formula, symmetry, case, theory, result, experiment
hexagonal ScAlO₃, "P6₃/mmc, no. 194", -, MACE-MPA-0+D3(BJ) (machine-learned potential), elastic constant C44 143.0 GPa; Poisson's ratio (Hill average) 0.276; longitudinal speed of sound in a polycrystal 9.411 km/s; transverse speed of sound in a polycrystal 5.235 km/s; elastic Debye temperature 795.3 K, "ScAlO3 (Pnma): longitudinal speed of sound = 9.25 km/s (polycrystal, bulk density 4.15 g/cm3), transverse speed of sound = 4.86 km/s (polycrystal, bulk density 4.15 g/cm3)"
orthorhombic Ta₂WMoC₄, "Amm2, no. 38", -, r2SCAN meta-GGA, energy of formation -0.26 eV per atom, -
In2Al3P2As3, R3m, -1.5% biaxial strain in the (11-20) plane, HSE06 hybrid DFT, theoretical smallest direct gap 1.785 eV, -
GaAlN2, P3m1, -1.5% biaxial strain in the (0001) plane, PET-MAD-S 1.6 (machine-learned potential), lowest optical phonon at the zone centre (negative if imaginary) 188.0 cm⁻¹, -
tetragonal RuCoNi, "I4mm, no. 107", at the lattice parameters of FeCoNi, DFT-LDA, density of states at the Fermi level 1.672 states/eV per atom; mean Fermi velocity 2.796 10⁵ m/s; largest spin moment on one atom 0.002 μB, -
cubic SrSnO₃, "Pm3̄m, no. 221", -, DFT (PBEsol), energy of formation -2.12 eV per atom, -
rhombohedral InAl₄N₅, "R3̄m, no. 166", "biaxial ε_∥ = -1.5%, (0001) plane", DFT (PBEsol), lattice constant a 2.902 Å; lattice constant c 36.59 Å; density 5.467 g/cm³; mean distance to the nearest neighbour 2.048 Å; shortest distance from In to its first shell of neighbours 2.241 Å; longest distance from In to its first shell of neighbours 2.241 Å, -
trigonal PTaC₂, "P3m1, no. 156", -, r2SCAN meta-GGA, density of states within about 0.2 eV of the Fermi level 0.239 states/eV per atom, -
MgSnSeTe, Ima2, -, SevenNet-0 (machine-learned potential), energy of formation -0.57 eV per atom, -
monoclinic CuCoW₂O₈, "C2/c, no. 15", -, r2SCAN meta-GGA, net moment 0.00 μB per atom, -
monoclinic GaY₂BSb₄, "Pm, no. 6", -, DFT (PBEsol), density 5.907 g/cm³; mean distance to the nearest neighbour 2.543 Å; lattice constant a 6.021 Å; lattice constant b 4.017 Å; lattice constant c 8.664 Å; β of the conventional cell 90.98 °, -
tetragonal Al₂AsSb, "P4̄m2, no. 115", -, DFT (PBE), density 3.896 g/cm³; mean distance to the nearest neighbour 2.559 Å; lattice constant a 4.229 Å; lattice constant c 5.974 Å; mean distance from the Al site to its 4 nearest neighbours 2.590 Å, -